First-principles data

Calculations on AlNbTa [I4mm, tetragonal] with DFT-PBEsol yield a θD from the mean sound velocity of 317.7 K.